Computed values

Formula	Space group	Case	Method	Remark	Result	experimental value
SrLi2GeS2Se2	C2	-	r2SCAN	-	mass per unit volume 3.625 g/cm3; average nearest-neighbor distance ⟨dNN⟩ 2.426 Å; length of lattice vector a 10.38 Å; b lattice parameter 6.728 Å; length of lattice vector c 6.731 Å; ∠(a, c) of the conventional cell 129.4 °	-
TaTiRh4Al6	I4/mmm	-	r2SCAN	-	mass per unit volume 7.805 g/cm3; average nearest-neighbor distance ⟨dNN⟩ 2.607 Å; length of lattice vector a 4.150 Å; length of lattice vector c 19.82 Å; mean interatomic distance between titanium and its 12 nearest neighbouring atoms 2.866 Å; mean interatomic distance between tantalum and its 12 nearest neighbouring atoms 2.866 Å	-
Zr2N	P-3m1	-	PBEsol	-	mass per unit volume 6.815 g/cm3; average nearest-neighbor distance ⟨dNN⟩ 2.258 Å; length of lattice vector a 3.256 Å; length of lattice vector c 5.215 Å; minimum Zr–neighbor distance d_min 2.258 Å	-
VW2MoSi8	Pmmm	-	r2SCAN	-	mass per unit volume 7.756 g/cm3; average nearest-neighbor distance ⟨dNN⟩ 2.568 Å; length of lattice vector a 3.188 Å; b lattice parameter 6.364 Å; length of lattice vector c 7.800 Å; mean distance between the vanadium site and the 10 closest atoms 2.564 Å	-
Ni3PtAl8	Pm-3m	-	r2SCAN	-	mass per unit volume 5.239 g/cm3; average nearest-neighbor distance ⟨dNN⟩ 2.456 Å; length of lattice vector a 5.709 Å; mean interatomic distance between platinum and its 8 nearest neighbouring atoms 2.547 Å; mean interatomic distance between nickel and its 8 nearest neighbouring atoms 2.448 Å	-
xenon dibromide	I4/mmm	-	HSE06+D3	-	mass per unit volume 2.981 g/cm3; average nearest-neighbor distance ⟨dNN⟩ 2.720 Å; length of lattice vector a 5.854 Å; length of lattice vector c 9.466 Å; mean first-shell distance at the Br site 2.286 Å	-
BaSr2Ga	P4mm	-	r2SCAN	-	mass per unit volume 3.585 g/cm3; average nearest-neighbor distance ⟨dNN⟩ 3.577 Å; length of lattice vector a 4.091 Å; length of lattice vector c 10.58 Å; mean distance between the gallium site and the 8 closest atoms 3.435 Å	-
mercury titanate	R-3	-	HSE06	-	mass per unit volume 8.009 g/cm3; average nearest-neighbor distance ⟨dNN⟩ 1.960 Å; length of lattice vector a 5.281 Å; length of lattice vector c 15.27 Å; mean interatomic distance between mercury and its 6 nearest neighbouring atoms 2.407 Å	-
HgPbS2	P-4m2	-	r2SCAN	-	mass per unit volume 6.402 g/cm3; average nearest-neighbor distance ⟨dNN⟩ 2.652 Å; mean interatomic distance between mercury and its 4 nearest neighbouring atoms 2.589 Å; mean interatomic distance between lead and its 4 nearest neighbouring atoms 2.841 Å	-
YScB4	Pmma	2/2 superlattice	r2SCAN	-	mass per unit volume 4.398 g/cm3; average nearest-neighbor distance ⟨dNN⟩ 2.086 Å; length of lattice vector a 3.219 Å; b lattice parameter 3.706 Å; length of lattice vector c 11.21 Å; mean interatomic distance between scandium and its 12 nearest neighbouring atoms 2.605 Å	-
Ga2AlAsSb2	P3m1	-	r2SCAN	-	mass per unit volume 4.961 g/cm3; average nearest-neighbor distance ⟨dNN⟩ 2.558 Å; length of lattice vector a 4.244 Å; length of lattice vector c 10.41 Å; mean distance between the arsenic site and the 4 closest atoms 2.534 Å	-
Ti2Cd	I4/mmm	-	r2SCAN	-	mass per unit volume 6.344 g/cm3; average nearest-neighbor distance ⟨dNN⟩ 2.821 Å; length of lattice vector a 2.840 Å; length of lattice vector c 13.51 Å; mean distance between the cadmium site and the 12 closest atoms 3.029 Å	a = 2.865 Å (C11b)
Mn2HfGeN4	Cm	-	r2SCAN	not the ground state	mass per unit volume 5.814 g/cm3; average nearest-neighbor distance ⟨dNN⟩ 1.910 Å; length of lattice vector a 9.328 Å; b lattice parameter 5.701 Å; length of lattice vector c 5.422 Å; ∠(a, c) of the conventional cell 124.3 °	-
Pt3In4	Cmmm	-	r2SCAN	-	mass per unit volume 12.75 g/cm3; average nearest-neighbor distance ⟨dNN⟩ 2.785 Å; length of lattice vector a 6.784 Å; b lattice parameter 8.974 Å; length of lattice vector c 4.469 Å; mean distance between the platinum site and the 12 closest atoms 2.957 Å	-
B5N3AsP	Amm2	-	r2SCAN	-	mass per unit volume 3.218 g/cm3; average nearest-neighbor distance ⟨dNN⟩ 1.571 Å; length of lattice vector a 3.343 Å; b lattice parameter 2.695 Å; length of lattice vector c 23.14 Å; mean interatomic distance between phosphorus and its 4 nearest neighbouring atoms 1.964 Å	-
A15 Zr3Au	-	-	r2SCAN	-	mass per unit volume 9.353 g/cm3; average nearest-neighbor distance ⟨dNN⟩ 2.835 Å; length of lattice vector a 5.508 Å; mean distance between the zirconium site and the 14 closest atoms 3.201 Å	a = 5.482 Å (A15)
ZrTa3Al2C2	P3m1	-	r2SCAN	-	mass per unit volume 9.909 g/cm3; average nearest-neighbor distance ⟨dNN⟩ 2.361 Å; length of lattice vector a 3.123 Å; length of lattice vector c 14.13 Å; mean distance between the tantalum site and the 3 closest atoms 2.182 Å	-
TiAgInSn	Pmmm	-	r2SCAN	-	mass per unit volume 8.260 g/cm3; average nearest-neighbor distance ⟨dNN⟩ 2.949 Å; length of lattice vector a 4.040 Å; b lattice parameter 4.297 Å; length of lattice vector c 4.508 Å; mean distance between the titanium site and the 12 closest atoms 3.030 Å	-
AgZnAlTe3	Cm	-	HSE06	-	mass per unit volume 5.332 g/cm3; average nearest-neighbor distance ⟨dNN⟩ 2.644 Å; length of lattice vector a 14.61 Å; b lattice parameter 4.358 Å; length of lattice vector c 6.329 Å; ∠(a, c) of the conventional cell 115.7 °	-
Sn3NO4F3	R3	at 2.5 GPa	HSE06	-	mass per unit volume 4.569 g/cm3; average nearest-neighbor distance ⟨dNN⟩ 1.764 Å; shortest O–X distance (X in the first shell) 1.241 Å; maximum distance from O to its first-shell neighbors 2.106 Å	-
Au3TaSSe3	R3m	-	r2SCAN	-	mass per unit volume 7.848 g/cm3; average nearest-neighbor distance ⟨dNN⟩ 2.457 Å; length of lattice vector a 8.450 Å; length of lattice vector c 10.68 Å; mean distance between the gold site and the 4 closest atoms 2.571 Å	-
HgCd3S3Se	R3m	-	HSE06	-	mass per unit volume 5.596 g/cm3; average nearest-neighbor distance ⟨dNN⟩ 2.562 Å; length of lattice vector a 4.214 Å; length of lattice vector c 41.27 Å; mean distance between the cadmium site and the 4 closest atoms 2.576 Å	-
ZnRh3	I4/mmm	-	r2SCAN	-	mass per unit volume 11.43 g/cm3; average nearest-neighbor distance ⟨dNN⟩ 2.678 Å; length of lattice vector a 3.790 Å; length of lattice vector c 7.566 Å; mean distance between the zinc site and the 12 closest atoms 2.678 Å	-
BaLu2S4	Fd-3m	-	r2SCAN	-	mass per unit volume 5.099 g/cm3; average nearest-neighbor distance ⟨dNN⟩ 2.749 Å; length of lattice vector a 11.70 Å; mean distance between the sulfur site and the 4 closest atoms 2.771 Å	BaLu2S4 (CaFe2O4 type, Pnma): density = 5.99 g/cm³ (X-ray density)
Pb3SnS4	R-3m	-	r2SCAN	-	mass per unit volume 6.900 g/cm3; average nearest-neighbor distance ⟨dNN⟩ 2.958 Å; length of lattice vector a 4.196 Å; length of lattice vector c 41.12 Å; mean distance between the sulfur site and the 6 closest atoms 2.968 Å	-
SrCaSc2N2O2	Pm	-	r2SCAN	-	mass per unit volume 3.468 g/cm3; average nearest-neighbor distance ⟨dNN⟩ 2.124 Å; length of lattice vector a 5.436 Å; b lattice parameter 3.636 Å; length of lattice vector c 6.724 Å; ∠(a, c) of the conventional cell 90.19 °	-
molybdenum borocarbide	Amm2	-	r2SCAN	-	mass per unit volume 8.861 g/cm3; average nearest-neighbor distance ⟨dNN⟩ 2.040 Å; length of lattice vector a 2.920 Å; b lattice parameter 3.415 Å; length of lattice vector c 8.070 Å; mean distance between the molybdenum site and the 7 closest atoms 2.360 Å	Mo2BC (Cmcm): density = 8.74 g/cm³ (from unit cell)
Ti2TaGe2Si4	C222	-	r2SCAN	-	mass per unit volume 6.707 g/cm3; average nearest-neighbor distance ⟨dNN⟩ 2.564 Å; length of lattice vector a 4.805 Å; b lattice parameter 8.312 Å; length of lattice vector c 6.624 Å; mean distance between the tantalum site and the 10 closest atoms 2.722 Å	-
NaGaSe2S	Cm	-	r2SCAN	-	mass per unit volume 3.962 g/cm3; average nearest-neighbor distance ⟨dNN⟩ 2.472 Å; length of lattice vector a 8.413 Å; b lattice parameter 8.233 Å; length of lattice vector c 3.843 Å; ∠(a, c) of the conventional cell 117.1 °	-
Ta5Cu	C2/m	-	r2SCAN	-	mass per unit volume 15.67 g/cm3; average nearest-neighbor distance ⟨dNN⟩ 2.782 Å; length of lattice vector a 10.25 Å; b lattice parameter 3.401 Å; length of lattice vector c 6.190 Å; ∠(a, c) of the conventional cell 108.0 °	-
CdZn5STe5	Cm	-	HSE06	-	mass per unit volume 5.416 g/cm3; average nearest-neighbor distance ⟨dNN⟩ 2.575 Å; length of lattice vector a 16.02 Å; b lattice parameter 4.300 Å; length of lattice vector c 10.27 Å; ∠(a, c) of the conventional cell 105.8 °	-
ErAu5	F-43m	-	PBEsol	-	mass per unit volume 16.75 g/cm3; average nearest-neighbor distance ⟨dNN⟩ 2.875 Å; length of lattice vector a 7.702 Å; mean distance between the erbium site and the 16 closest atoms 3.229 Å	-